At the LDA level, zirconium(IV) selenide (ZrSe2) (space group P6_3/mmc, No. 194) (remark: doubtful: it includes the strain energy of another functional's geometry) shows a structural energy difference relative to the P42/nmc form of -77.20 meV per atom.